DFT results

Q: What does r²SCAN ΔSCF on r²SCAN+rVV10 geometries give for a surface Ti atom (bonded to 7 Si, and to Cl of the adsorbate; 0.1 Å above the adsorbate-free surface's top heavy atom) beside reacted HCl (split into Cl (on Ti) and H (on Si and Ti)) on clean C54-TiSi₂(001) (coverage 0.64 per nm²) (remark: its lab check passed, but had no case like this; the thin slab distorts; the surface is metastable, as it has a lower form; includes a rearrangement of the slab; its calibration, in a metal, may not carry over; other products may be lower)?
A: The Ti 2p3/2 binding energy (referenced to the Fermi level, calibrated to one measured line) is 454.05 eV.

Task: estimate the LAK ΔSCF on r²SCAN geometries result for a Ti atom (bonded to 1 O at 2.32 Å, 3 Al at 2.73 to 3.07 Å and 4 Ti at 2.89 to 3.00 Å; 2.3 Å from the defect's centre; 0.3 Å outside the electrode's outer plane) at a C vacancy (2.0 Å into the electrode from the electrode's outer plane) in a stack of monoclinic HfO2(001) between Ti3AlC(001) electrodes (remark: atoms' shifts narrowly missed their lab check; one small model of the interface; the stack's own moments are left out).
Answer: Ti 2p3/2 binding energy relative to the Fermi level, calibrated to one measured line 454.34 eV and Ti 2p binding energy shift with respect to the average peak position within the electrode without the defect 0.23 eV